Q: What does PBEsol give for LaBiSc2O6 [R3, rhombohedral] (on the lattice of LaBiAl2O6)?
A: The lowest optical phonon at the zone centre (negative if imaginary) is 62.25 cm⁻¹.

Task: estimate the HSE12 result for Nb2GaC MAX phase [P63/mmc].
Answer: lowest optical phonon at the zone centre (negative if imaginary) 85.51 cm⁻¹